Simulation summary

orthorhombic GeSc₂S₂Te₂ (Pmm2, orthorhombic), at 0.5 GPa by r2SCAN+D3(BJ) (remark: doubtful) => density of states within about 0.4 eV of the Fermi level 0.082 states/eV per atom
monoclinic FeNb₂S₆ (Cc, monoclinic) by GGA-PBEsol => density of states within about 0.4 eV of the Fermi level 0.378 states/eV per atom, spin polarisation near the Fermi level 12.09 %, largest spin moment on one atom 1.099 μB
Pd6PtGe4 (P3m1) by r²SCAN => density of states within about 0.4 eV of the Fermi level 0.330 states/eV per atom
Au9CuNi2 (Cmmm), on the lattice of Au9CuAg2 by r²SCAN => density of states within about 0.4 eV of the Fermi level 0.662 states/eV per atom
Ge3Bi2Se3Te3 (R3m) by DFT-LDA => density of states within about 0.4 eV of the Fermi level 0.168 states/eV per atom
tetragonal V₂CrCo₉ (P4/mmm, tetragonal) by HSE => density of states within about 0.4 eV of the Fermi level 0.516 states/eV per atom
triclinic C₁₂H₈Br₂AuN₄ (P1̄, triclinic), at 5 GPa by r2SCAN+D4 (remark: doubtful: the average over energy may be far from the value at the Fermi level itself, and can even change the other way) => density of states within about 0.4 eV of the Fermi level 0.104 states/eV per atom
SrCa3Ir2Ag2N2 (Pmna) by HSE => density of states within about 0.4 eV of the Fermi level 0.331 states/eV per atom
monoclinic Ni₄AgPdSn₈ (C2/m, monoclinic), -2% biaxial strain in the (001) plane by r²SCAN => density of states within about 0.4 eV of the Fermi level 0.324 states/eV per atom, energy relative to the unstrained cell 8.857 meV/atom, mean in-plane stress, positive in tension -3.655 GPa
cubic ZrIrCuAl (P4̄3m, cubic) by HLE17 => density of states within about 0.4 eV of the Fermi level 0.647 states/eV per atom
Ti6C5N (C2/m) by GGA-PBEsol => density of states within about 0.4 eV of the Fermi level 0.205 states/eV per atom
tetragonal NiPtCu₆ (P4/nmm, tetragonal) by SG4 => density of states within about 0.4 eV of the Fermi level 0.430 states/eV per atom
orthorhombic Gd₄SnPTe₂ (Imma, orthorhombic), C2/m order with 62% unlike pairs by HSE (remark: doubtful) => density of states within about 0.4 eV of the Fermi level 0.229 states/eV per atom
orthorhombic Fe₅Pt₆Pd (Cmmm, orthorhombic), no spin by r²SCAN => density of states within about 0.4 eV of the Fermi level 1.712 states/eV per atom
tetragonal Co₆LiZnGa₄ (I4/mmm, tetragonal), +1% biaxial strain in the (100) plane by DFT-LDA => density of states within about 0.4 eV of the Fermi level 0.947 states/eV per atom
orthorhombic Sc₄TeS₂ (Cmcm, orthorhombic), +1.5% biaxial strain in the (010) plane, other dimensions held by r²SCAN => density of states within about 0.4 eV of the Fermi level 0.597 states/eV per atom, energy relative to the unstrained cell 5.271 meV/atom, mean in-plane stress, positive in tension 2.789 GPa
TiWRu3Co2Ni (I212121), at 4 GPa by BEEF-vdW => density of states within about 0.4 eV of the Fermi level 1.038 states/eV per atom
hexagonal Nb₂Co₃Ge (P6₃/mmc, hexagonal) by HISS => density of states within about 0.4 eV of the Fermi level 0.600 states/eV per atom
orthorhombic ScMnSe₃ (Pnma, orthorhombic) by GGA-PBEsol => density of states within about 0.4 eV of the Fermi level 0.399 states/eV per atom, spin polarisation near the Fermi level 21.52 %, largest spin moment on one atom 3.549 μB
trigonal TaMo₃Se₇Te (P3m1, trigonal) by HSE06+D3(BJ) => density of states within about 0.4 eV of the Fermi level 0.177 states/eV per atom
tetragonal U₂RhCd₈ (P4/mmm, tetragonal) by DFT-LDA => density of states within about 0.4 eV of the Fermi level 1.121 states/eV per atom
tetragonal Pt₄AuNi₅ (P4/mmm, tetragonal), no spin by rMS-RPBEl => density of states within about 0.4 eV of the Fermi level 1.557 states/eV per atom
tetragonal URh₂Si₂ (I4/mmm, tetragonal), +1.2% biaxial strain in the (110) plane by HSE => density of states within about 0.4 eV of the Fermi level 0.298 states/eV per atom, largest spin moment on one atom 2.177 μB; vs expt.: unstrained URh2Si2 (ThCr2Si2 type, I4/mmm): ordered moment 2 μB (for U)
monoclinic Ti₂TaMoGeSi (Pm, monoclinic), +3.6% shear strain between [001] and [010] by SCAN => density of states within about 0.4 eV of the Fermi level 0.649 states/eV per atom